{"formula": "CaLa2ZrO6", "sg": "R-3", "xc": "r²SCAN", "mean atomic volume [Å³/atom]": 14.9}
{"formula": "ordered In0.75Al0.25As0.75Sb0.25", "sg": "Pmm2", "case": "at 2 GPa", "xc": "HSE06", "mean atomic volume [Å³/atom]": 27.5}
{"formula": "NaTe", "sg": "R3m", "xc": "HSE06", "mean atomic volume [Å³/atom]": 32.5}
{"formula": "half-Heusler CoSbTi", "case": "-1% uniaxial strain along [110]", "xc": "PBEsol", "mean atomic volume [Å³/atom]": 16.3}